First-principles data

Calculations on a β-Ga1.75Al0.25O3/β-Ga0.75Al1.25O3 heterostructure, pseudomorphic on β-Ga0.75Al1.25O3(001) with a dielectric-dependent hybrid + spin-orbit coupling yield a conduction band lineup (β-Ga0.75Al1.25O3 measured from β-Ga1.75Al0.25O3) of 1.03 eV, a theoretical Eg(β-Ga1.75Al0.25O3) of 5.49 eV and a theoretical Eg(β-Ga0.75Al1.25O3) of 6.70 eV.
Calculations on an InP/CdS heterostructure, pseudomorphic on InP(110) with HSE06 + spin-orbit coupling (remark: this method failed a lab check: barrier for electrons) yield a conduction band lineup (CdS measured from InP) of -0.207 eV. Experimentally, the interface of InP with CdS has a conduction band offset of 0.3 eV (in size, (100) face, crystalline CdS on InP(100), photoemission).
With HSE06 + spin-orbit coupling, we obtain for a GaSb0.6875As0.3125/Al0.75In0.25As heterostructure, pseudomorphic on In0.375Ga0.625As(001) a conduction band lineup (Al0.75In0.25As measured from GaSb0.6875As0.3125) of 0.110 eV, a valence band lineup (GaSb0.6875As0.3125 measured from Al0.75In0.25As) of 1.06 eV, a theoretical Eg(GaAs0.3125Sb0.6875) of 0.695 eV and a theoretical Eg(In0.25Al0.75As) of 1.86 eV.
Calculations on In0.75Ga0.25As/In0.125Al0.6875Ga0.1875As0.625Sb0.375 on InP(001) with HSE06 + spin-orbit coupling yield a conduction band lineup (In0.125Al0.6875Ga0.1875As0.625Sb0.375 measured from In0.75Ga0.25As) of 1.10 eV, a valence band lineup (In0.75Ga0.25As measured from In0.125Al0.6875Ga0.1875As0.625Sb0.375) of 0.00436 eV, a theoretical Eg(In0.75Ga0.25As) of 0.448 eV and a theoretical Eg(In0.125Al0.6875Ga0.1875As0.625Sb0.375) of 1.55 eV.
With HSE06 + spin-orbit coupling, we obtain for a Si0.53125Ge0.40625Sn0.0625/Si heterostructure, pseudomorphic on Si(110) a conduction band lineup (Si measured from Si0.53125Ge0.40625Sn0.0625) of 0.0587 eV, a valence band lineup (Si0.53125Ge0.40625Sn0.0625 measured from Si) of 0.652 eV, a theoretical Eg(Si0.53125Ge0.40625Sn0.0625) of 0.412 eV and a theoretical Eg(Si) of 1.12 eV.
With HSE06 + spin-orbit coupling, we obtain for a Ga0.5In0.5As/Ga0.5In0.5P heterostructure, pseudomorphic on In0.25Al0.75As(001) a conduction band lineup (Ga0.5In0.5P measured from Ga0.5In0.5As) of 0.513 eV, a valence band lineup (Ga0.5In0.5As measured from Ga0.5In0.5P) of 0.439 eV, a theoretical Eg(In0.5Ga0.5As) of 0.727 eV and a theoretical Eg(In0.5Ga0.5P) of 1.68 eV.
Calculations on a Ge0.8125Si0.1875/Ge heterostructure, pseudomorphic on Si0.5Ge0.5(001) with HSE06 + spin-orbit coupling yield a conduction band lineup (Ge measured from Ge0.8125Si0.1875) of 0.0649 eV, a valence band lineup (Ge0.8125Si0.1875 measured from Ge) of -0.196 eV, a theoretical Eg(Si0.1875Ge0.8125) of 0.812 eV and a theoretical Eg(Ge) of 0.681 eV.
Calculations on a NaSbO3/Ag0.5K0.5TaO3 heterostructure, pseudomorphic on SrTiO3(001) with a dielectric-dependent hybrid + spin-orbit coupling (remark: this method failed a lab check: barrier for electrons) yield a conduction band lineup (Ag0.5K0.5TaO3 measured from NaSbO3) of 1.21 eV.
Calculations on a Ge0.21875Si0.78125/Si heterostructure, pseudomorphic on Ge0.21875Si0.78125(001) with HSE06 + spin-orbit coupling yield a conduction band lineup (Si measured from Ge0.21875Si0.78125) of -0.180 eV, a valence band lineup (Ge0.21875Si0.78125 measured from Si) of 0.122 eV, a theoretical Eg(Si0.78125Ge0.21875) of 1.04 eV and a theoretical Eg(Si) of 0.979 eV.
Calculations on a GaSb0.875As0.125/AlAs heterostructure, pseudomorphic on In0.41Al0.59As(001) with HSE06 + spin-orbit coupling yield a conduction band lineup (AlAs measured from GaSb0.875As0.125) of -0.257 eV, a valence band lineup (GaSb0.875As0.125 measured from AlAs) of 1.30 eV, a theoretical Eg(GaAs0.125Sb0.875) of 0.675 eV and a theoretical Eg(AlAs) of 1.71 eV.
With HSE06 + spin-orbit coupling, we obtain for a Ge0.59375Si0.40625/Si heterostructure, pseudomorphic on Si0.5Ge0.5(001) a conduction band lineup (Si measured from Ge0.59375Si0.40625) of -0.524 eV, a valence band lineup (Ge0.59375Si0.40625 measured from Si) of 0.361 eV, a theoretical Eg(Si0.40625Ge0.59375) of 0.955 eV and a theoretical Eg(Si) of 0.793 eV.
Calculations on a GaSb0.5As0.5/Al0.75In0.25As heterostructure, pseudomorphic on In0.21Ga0.79As(001) with HSE06 + spin-orbit coupling yield a conduction band lineup (Al0.75In0.25As measured from GaSb0.5As0.5) of 0.166 eV, a valence band lineup (GaSb0.5As0.5 measured from Al0.75In0.25As) of 0.933 eV, a theoretical Eg(GaAs0.5Sb0.5) of 0.833 eV and a theoretical Eg(In0.25Al0.75As) of 1.93 eV.